Simulation summary

Calculations on the band of the bend of CH bonded to two C and Hf (the 5th highest in wavenumber of 6 such; 2 modes per cell) at the reacting site after the step O-H* + O-Hf(C5H5)(NMe2)2* → (O)2Hf(C5H5)(NMe2)* + HNMe2 (earlier: HfCp(NMe2)3 binds at O-H and loses NMe2 as HNMe2) on amorphous SiO2 with 4.1 OH per nm² (1.5 nm² cell) with r2SCAN+rVV10 (remark: such values missed their lab check in r2SCAN+rVV10; one small patch, and a learned potential made the glass; the product may have lower forms) yield a harmonic wavenumber (intensity-weighted mean) of 920 cm-1 and a harmonic wavenumber with D in place of H of 737 cm-1. With rev-vdW-DF2, we obtain for the band of the Hf-Cl stretch of Cl bonded to Hf (2 modes per cell) at the reacting site after the step O-H* + HfCl4 → O-HfCl3* + HCl on Si(100)-(2×1), with one OH and one H on each dimer, and every OH on the same side of the row (1.2 nm² cell) (remark: the product may have lower forms) a harmonic wavenumber (intensity-weighted mean) of 353 cm-1. With RPBE at r2SCAN's lattice, we obtain for a defect pair of a C atom occupying a Si lattice site and a C atom occupying a N lattice site in β-trisilicon tetranitride (charge -3, C1 symmetry, local vibrational mode: the highest of 2 found about its light atoms, mainly a stretch of C-C) (remark: further local modes may be missing) a harmonic wavenumber of 1452 cm-1. With rev-vdW-DF2, we obtain for the band of the Hf-Cl stretch of Cl bonded to Hf (2 modes per cell) at the reacting site after the step O-H* + HfCl4 → O-HfCl3* + HCl on hydroxylated monoclinic HfO₂(001) slab carrying 7.6 bridging OH groups per square nanometer (1.1 nm² cell) (remark: such values missed their lab check in r2SCAN+rVV10; the product may have lower forms) a harmonic wavenumber (intensity-weighted mean) of 325 cm-1.